diamond cubic silicon, Cu substitutional (Cu_{Si}), -1 charge state, excluding phonon scattering by free carriers / HSE06 (partly with r2SCAN force constants) + T-matrix and Boltzmann transport (remark: the same calculation in r2SCAN missed its lab check on dopants that give free carriers; rough, as it's largely extrapolated to long waves; rough, as its electronic state depends on the k-points; the force constants are rough) / κ_L at 300 K with 1 × 10²¹ defects/cm³: 15.4 W/m-K
zinc-blende GaP (F-43m), Zr on Ga's site, charge +1, no free-carrier scattering, 1e20 defects/cm³ / PBEsol (partly with r2SCAN force constants) + T-matrix and Boltzmann transport (remark: the same calculation in r2SCAN missed its lab check on dopants that give free carriers; the defect's scattering is probably a little low; from a small supercell, whose images affect the defect strongly) / 300 K lattice thermal conductivity with phonon MFPs boundary-limited to 20 nm: 5.88 W/m-K / 300 K lattice thermal conductivity with phonon MFPs boundary-limited to 100 nm: 11.6 W/m-K / 300 K lattice thermal conductivity with phonon MFPs boundary-limited to 1000 nm: 20.3 W/m-K
zinc-blende silicon carbide, Sc-for-C substitution (Sc_{C}), charge state +1, Sc relaxed off-center, resembling an interstitial–vacancy pair, free-carrier scattering neglected / HSE06 (partly with r2SCAN force constants) + T-matrix and Boltzmann transport (remark: the same calculation in r2SCAN missed its lab check on dopants that give free carriers; the defect's scattering is probably a little low; may not be converged in the phonon mesh; rough, as it's largely extrapolated to long waves; from a small supercell, whose images affect the defect strongly) / κ_L at 300 K with 1 × 10²¹ defects/cm³: 79.2 W/m-K
BN (F-43m), Hf on B's site, charge +1, no free-carrier scattering, 1e20 defects/cm³ / r2SCAN + T-matrix and Boltzmann transport (remark: this method missed its lab check on dopants that give free carriers) / lattice thermal conductivity at 300 K with defect scattering from the mass difference only: 318 W/m-K
2H-aluminum nitride, Cd-for-Al substitution (Cd_{Al}), charge state -1, free-carrier scattering neglected, defect concentration 1 × 10²⁰ cm⁻³ / r2SCAN + T-matrix and Boltzmann transport (remark: this method missed its lab check on dopants that give free carriers; the defect's scattering is probably a little low) / phonon thermal conductivity normal to the c-axis at 300 K: 132 W/m-K / κ_L ∥ c at 300 K: 132 W/m-K
indium gallium zinc oxide (R3m), Y-for-Ga substitution (Y_{Ga}), ordered structure, neutral defects, concentration 1 × 10²⁰ cm⁻³, directionally averaged / PBEsol (partly with r2SCAN force constants) + T-matrix and Boltzmann transport (remark: the same calculation in r2SCAN missed its lab check; the real, disordered material conducts heat much less well) / 300 K lattice thermal conductivity with phonon MFPs boundary-limited to 20 nm: 5.01 W/m-K / 300 K lattice thermal conductivity with phonon MFPs boundary-limited to 100 nm: 8.69 W/m-K / 300 K lattice thermal conductivity with phonon MFPs boundary-limited to 1000 nm: 14.8 W/m-K
carbon (Fd-3m), B interstitial (B_{i}), charge state +1, free-carrier scattering neglected, defect concentration 1 × 10²⁰ cm⁻³ / r2SCAN + T-matrix and Boltzmann transport (remark: this method missed its lab check on dopants that give free carriers) / 300 K lattice thermal conductivity with phonon MFPs boundary-limited to 20 nm: 59.7 W/m-K / 300 K lattice thermal conductivity with phonon MFPs boundary-limited to 100 nm: 149 W/m-K / 300 K lattice thermal conductivity with phonon MFPs boundary-limited to 1000 nm: 265 W/m-K
wurtzite ZnO (P63mc), Si on Zn's site, charge +2, no free-carrier scattering, 1e20 defects/cm³, averaged over directions / HSE06 (partly with r2SCAN force constants) + T-matrix and Boltzmann transport (remark: the same calculation in r2SCAN missed its lab check on dopants that give free carriers) / lattice thermal conductivity at 300 K with defect scattering from the mass difference only: 50.3 W/m-K
wurtzite gallium nitride, Nb-for-Ga substitution (Nb_{Ga}), direction-averaged, defect charge +2, carrier-phonon scattering not included / HSE06 (partly with r2SCAN force constants) + T-matrix and Boltzmann transport (remark: the same calculation in r2SCAN missed its lab check on dopants that give free carriers; the defect's scattering is probably a little low; from a small supercell, whose images affect the defect strongly) / phononic thermal conductivity at 300 K with 1 × 10¹⁷ defects per cubic centimeter: 238 W/m-K / κ_ph (T = 300 K, n_def = 1 × 10¹⁸ cm⁻³): 237 W/m-K / lattice thermal conductivity at 300 K for a defect concentration of 1 × 10¹⁹ cm⁻³: 222 W/m-K / lattice thermal conductivity at 300 K for a defect concentration of 1 × 10²⁰ cm⁻³: 155 W/m-K / κ_L at 300 K with 1 × 10²¹ defects/cm³: 67.2 W/m-K
cubic indium phosphide (F-43m), Te-for-P substitution (Te_{P}), charge state +1, free-carrier scattering neglected, defect concentration 1 × 10²⁰ cm⁻³ / PBEsol (partly with r2SCAN force constants) + T-matrix and Boltzmann transport (remark: the same calculation in r2SCAN missed its lab check on dopants that give free carriers) / lattice thermal conductivity at 300 K with defect scattering from the mass difference only: 27.2 W/m-K
corundum-type gallium oxide, As-for-Ga substitution (As_{Ga}), neutral defects, 1 × 10²⁰ cm⁻³, directionally averaged / PBEsol (partly with r2SCAN force constants) + T-matrix and Boltzmann transport (remark: the same calculation in r2SCAN missed its lab check; may not be converged in the phonon mesh) / lattice thermal conductivity at 300 K with defect scattering from the mass difference only: 15.2 W/m-K / lattice thermal conductivity at 300 K with defect scattering from force-constant changes only: 14.2 W/m-K
aluminum antimonide (F-43m), C-for-Al substitution (C_{Al}), +1 charge state, excluding phonon scattering by free carriers / PBEsol (partly with r2SCAN force constants) + T-matrix and Boltzmann transport (remark: the same calculation in r2SCAN missed its lab check on dopants that give free carriers; the defect's scattering is probably a little low) / phononic thermal conductivity at 300 K with 1 × 10¹⁷ defects per cubic centimeter: 40.7 W/m-K / κ_ph (T = 300 K, n_def = 1 × 10¹⁸ cm⁻³): 40.3 W/m-K / lattice thermal conductivity at 300 K for a defect concentration of 1 × 10¹⁹ cm⁻³: 37.1 W/m-K / lattice thermal conductivity at 300 K for a defect concentration of 1 × 10²⁰ cm⁻³: 25.4 W/m-K / κ_L at 300 K with 1 × 10²¹ defects/cm³: 12.2 W/m-K